formula; system; theory; remark; bond dissociation energy at 0 K [eV]
the gas-phase dissociation TiCl3(NCO) → TiCl2(NCO) + Cl; -; r2SCAN-D4//ωB97X-D3(BJ); not checked against measurements; 4.22
dissociation of MoH₃ into MoH₂ and H in the gas phase; -; PBE0-D3(BJ)//ωB97X-D3(BJ); not checked against measurements; 2.33
dissociation of GeHI₂ into GeHI and I in the gas phase; -; r2SCAN-D4//ωB97X-D3(BJ); not checked against measurements; 1.65
dissociation of PO₂ into PO and O in the gas phase; -; B2GP-PLYP-D3(BJ)//ωB97X-D3(BJ); not checked against measurements; 5.11
gas-phase dissociation AlMe(vinyl) → AlMe + C2H3; -; ωB97M-V//ωB97X-D3(BJ); not checked against measurements; 2.12
dissociation of ZrH₂F₂ into ZrH₂F and F in the gas phase; -; PBE0-D3(BJ)//ωB97X-D3(BJ); not checked against measurements; 6.77
the gas-phase dissociation SiH2(NMe3) → SiH2 + NMe3; -; B2GP-PLYP-D3(BJ)//ωB97X-D3(BJ); not checked against measurements; 1.41
gas-phase dissociation AlH3(SMe2) → AlH3 + Me2S; -; r2SCAN-D4//ωB97X-D3(BJ); not checked against measurements; 0.98
gas-phase dissociation Zr(NH2)2(NMe2) → Zr(NH2)2 + NMe2; -; B2GP-PLYP-D3(BJ)//ωB97X-D3(BJ); "not checked against measurements; a ground state's spin is unsure"; 4.15
the gas-phase dissociation C3F8 → C2F5 + CF3; parent molecule: octafluoropropane; r2SCAN-D4//ωB97X-D3(BJ); not checked against measurements; 3.59
loss of H₂O from AlCl(OH₂) to give AlCl in the gas phase; -; CCSD(T)//ωB97X-D3(BJ); not checked against measurements; 0.27
gas-phase dissociation AlBr3(NHMe2) → AlBr2(NHMe2) + Br; -; r2SCAN-D4//ωB97X-D3(BJ); not checked against measurements; 4.52
dissociation of TaF₅(CO) into TaF₄(CO) and F in the gas phase; -; B2GP-PLYP-D3(BJ)//ωB97X-D3(BJ); not checked against measurements; 6.02
gas-phase dissociation Ru(allyl)Cl(CO)3 → RuCl(CO)3 + allyl; -; B2GP-PLYP-D3(BJ)//ωB97X-D3(BJ); not checked against measurements; 2.90
the gas-phase dissociation RuHCl3 → RuHCl2 + Cl; -; r2SCAN-D4//ωB97X-D3(BJ); "not checked against measurements; a ground state's spin is unsure"; 2.65
gas-phase dissociation Ru(allyl)(CO) → Ru(allyl) + CO; -; r2SCAN-D4//ωB97X-D3(BJ); not checked against measurements; 2.55